We ran DFT (PBE) on ordered Si0.5Ge0.5O2 [I41md] (remark: doubtful: it includes the strain energy of another functional's geometry) and found that its E_mix (ref. SiO2 and GeO2, both P42/mnm) is 27.27 meV atom⁻¹.

We ran SevenNet-0 (machine-learned potential) on ordered Si0.25Ge0.75O2 [Immm] and found that its E_mix (ref. SiO2 and GeO2, both P42/mnm) is 21.21 meV atom⁻¹.